Hf2NiSi3 in Fmmm by optPBE-vdW → near-Fermi-level density of states (DOS, window half-width ≈ 0.4 eV) 0.276 states/eV per atom
tetragonal YPd3Ga4 in #123, point defect Si_Ga, 1 of 16 replaced by HSE06 → near-Fermi-level density of states (DOS, window half-width ≈ 0.4 eV) 0.382 states/eV per atom
monoclinic Ni3Al8 in #12, neutral point defect Va_Ni (next to 11 Al and 1 Ni), 33-site supercell by MVS → near-Fermi-level density of states (DOS, window half-width ≈ 0.4 eV) 0.446 states/eV per atom
trigonal TaWMo3N5 in #156 by SCAN+rVV10 → near-Fermi-level density of states (DOS, window half-width ≈ 0.4 eV) 0.467 states/eV per atom